Calculated properties

SiF(CH₃)₂* dissociation into SiFCH₃* and CH₃* on Ru(0001) by rev-vdW-DF2 (remark: this method missed its lab check) -> activation barrier relative to the adsorbed reactant 0.20 eV
dissociation of adsorbed SiHF₃ into adsorbed SiHF₂ and adsorbed F on the Ru/Si-terminated (110) surface of CsCl-type RuSi by optB88-vdW//rev-vdW-DF2 (remark: the same calculation in rev-vdW-DF2 missed its lab check; a pose with a barely broken bond is lower; the barrier may be too low, as DFT didn't follow the whole path; it probably has a faster way to split; DFT didn't follow the whole path) -> activation barrier relative to the adsorbed reactant 0.99 eV
dissociation of adsorbed PtF₄ into adsorbed PtF₃ and an adsorbed F atom on Si-terminated PtSi(011) (axes b < a < c) by optB88-vdW//rev-vdW-DF2 (remark: the same calculation in rev-vdW-DF2 missed its lab check; further bonds break past the saddle) -> activation barrier relative to the adsorbed reactant 0.05 eV
the reaction CCHNCC* → CCHNC* + C* on Ni(111) by optB88-vdW//rev-vdW-DF2 (remark: the same calculation in rev-vdW-DF2 missed its lab check) -> activation barrier relative to the adsorbed reactant 1.37 eV
dissociation of adsorbed SiClF₃ into SiClF₂* and F* on Si-terminated t-MoSi₂(112) (tetragonal) by optB88-vdW//rev-vdW-DF2 (remark: the same calculation in rev-vdW-DF2 missed its lab check; only an estimate, as no saddle converged) -> activation barrier relative to the adsorbed reactant 0.73 eV, E_TS − E(gas-phase reactant) 0.37 eV
reaction SiHI2* → SiHI* + I* on Si-terminated ZrSi2(021) (axes c < a < b) by r2SCAN+rVV10//rev-vdW-DF2 (remark: the same calculation in rev-vdW-DF2 missed its lab check) -> activation barrier relative to the adsorbed reactant 0.07 eV
reaction Me-amd* → CH3CNCH3* + CH3N* on Al-terminated RuAl(100), Me-amd: N,N'-dimethylacetamidinate by r2SCAN+rVV10//rev-vdW-DF2 (remark: the same calculation in rev-vdW-DF2 missed its lab check) -> activation barrier relative to the adsorbed reactant 1.43 eV
surface reaction AlCl₂_ads → AlCl_ads + Cl_ads on single-crystal Rh(111) by optB88-vdW//rev-vdW-DF2 (remark: the same calculation in rev-vdW-DF2 missed its lab check) -> activation barrier relative to the adsorbed reactant 0.20 eV
the reaction SiHCl3* → SiHCl2* + Cl* on Ir(111) by rev-vdW-DF2 (remark: this method missed its lab check; it probably has a faster way to split; the saddle is mainly another motion than the bond's breaking) -> activation barrier relative to the adsorbed reactant 0.49 eV, E_TS − E(gas-phase reactant) 0.03 eV
Mo(CO)₄* dissociation into Mo(CO)₃* and CO* on Mo(321) by r2SCAN+rVV10//rev-vdW-DF2 (remark: the same calculation in rev-vdW-DF2 missed its lab check) -> activation barrier relative to the adsorbed reactant 0.49 eV
the reaction ring-C6* → chain-C6* on Al/Sc-terminated Al3Sc(111), chain-C6: a chain of bare carbon atoms, ring-C6: a ring of bare carbon atoms by RPBE//rev-vdW-DF2 -> activation barrier relative to the adsorbed reactant 1.36 eV
elementary step SiH₂Br* + * → SiH₂* + Br* on C54-TiSi₂(111) with Si termination by optB88-vdW//rev-vdW-DF2 (remark: the same calculation in rev-vdW-DF2 missed its lab check) -> activation barrier relative to the adsorbed reactant 0.09 eV
SiCH₃(ads) → CH₃(ads) + Si(ads) on Si-terminated TaSi₂(101̄2) by RPBE//rev-vdW-DF2 -> activation barrier relative to the adsorbed reactant 1.63 eV
dissociation of adsorbed Mo(NH₃)F into adsorbed Mo(NH₃) and F on Mo/N-terminated β-Mo₂N(001) by optB88-vdW//rev-vdW-DF2 (remark: the same calculation in rev-vdW-DF2 missed its lab check) -> activation barrier relative to the adsorbed reactant 0.48 eV
dissociation of adsorbed CH₃CCH into adsorbed CH₃CC and an adsorbed H atom on Si-terminated IrSi(011) (axes b < a < c) by rev-vdW-DF2 (remark: this method missed its lab check) -> activation barrier relative to the adsorbed reactant 1.20 eV, E_TS − E(gas-phase reactant) -0.95 eV
the reaction H2* → 2 H* on Al/Ni-terminated NiAl(110) precovered with 7.5 Al(CH3) per nm², 0.94 nm² cell by r2SCAN+rVV10//rev-vdW-DF2 (remark: the same calculation in rev-vdW-DF2 missed its lab check on clean surfaces' barriers; the layer rearranges into a higher form than its reference, and a lower one may exist; a lower path, on which other bonds change too, may exist; DFT didn't follow the whole path) -> activation barrier relative to the adsorbed reactant 1.32 eV, reverse barrier height, E_b,rev, from products at infinite separation on the surface 1.66 eV, E_TS − E(gas-phase reactant) 1.28 eV, ΔE_a,app (covered − clean), with gas-phase reference states 1.30 eV
surface reaction SiHCl₂* → SiCl₂* + H* on the Ni-terminated δ-Ni₂Si(100) surface (axes b < a < c) by rev-vdW-DF2 (remark: this method missed its lab check) -> activation barrier relative to the adsorbed reactant 0.25 eV
the reaction C2H2* → CHC* + H* on Si/Ti-terminated Ti5Si3(0001) by r2SCAN+rVV10//rev-vdW-DF2 (remark: the same calculation in rev-vdW-DF2 missed its lab check; run without spin, with rev-vdW-DF2's change with spin added; the program warned about an electronic state; the barrier may be too low, as DFT didn't follow the whole path) -> activation barrier relative to the adsorbed reactant 1.11 eV, E_TS − E(gas-phase reactant) -3.51 eV
the reaction CH2NH* → CHNH* + H* on Ni/Si-terminated NiSi(111) by optB88-vdW//rev-vdW-DF2 (remark: the same calculation in rev-vdW-DF2 missed its lab check) -> activation barrier relative to the adsorbed reactant 0.84 eV, E_TS − E(gas-phase reactant) -1.55 eV
dissociation of adsorbed CHC into C2* and H* on Al-terminated Al₃Ti(110) by optB88-vdW//rev-vdW-DF2 (remark: the same calculation in rev-vdW-DF2 missed its lab check) -> activation barrier relative to the adsorbed reactant 1.10 eV
reaction AlH(N(CH3)2)2* → AlH(N(CH3)2)* + N(CH3)2* on Al/Co-terminated CoAl(110) by RPBE//rev-vdW-DF2 -> activation barrier relative to the adsorbed reactant 0.58 eV, E_TS − E(gas-phase reactant) -1.24 eV
AlH(CH₃)Cl* → AlHCl* + CH₃* on the Al-terminated γ-TiAl (110) surface by rev-vdW-DF2 (remark: this method missed its lab check) -> activation barrier relative to the adsorbed reactant 0.48 eV, E_TS − E(gas-phase reactant) -1.30 eV
SiH₃OC(CH₃)(CHC(CH₃)(O))(a) → SiH₂OC(CH₃)(CHC(CH₃)(O))(a) + H(a) on CoSi₂ (111) with Si termination by r2SCAN+rVV10//rev-vdW-DF2 (remark: the same calculation in rev-vdW-DF2 missed its lab check; a lower, chelated state may have been missed; the saddle is mainly another motion than the bond's breaking) -> activation barrier relative to the adsorbed reactant 0.17 eV
bond scission in CH₃NH₂* to give CH₃* and NH₂* on the N-terminated ε-TaN(101̄1) slab by RPBE//rev-vdW-DF2 -> activation barrier relative to the adsorbed reactant 1.85 eV, E_TS − E(gas-phase reactant) 0.60 eV